Computed values

* Ir7Ga [Fm-3m]: HISS density of states N(E) averaged over approximately EF ± 0.4 eV 0.480 states/eV per atom, GH 234.7 GPa, E_VRH 583.9 GPa, elastic tensor component C11 606.0 GPa, elastic tensor component C12 267.2 GPa, elastic tensor component C44 292.0 GPa